Calculated properties

r2SCAN+rVV10 predicts that ordered Ba2.5Sr0.5As2 (space group Immm) has a bulk over shear modulus of 2.70, a longitudinal sound speed of 3.14 km/s, a transverse sound speed of 1.56 km/s, a mean sound speed of 1.76 km/s, a Debye temperature of 152 K and a minimum lattice thermal conductivity of 0.29 W/(m K).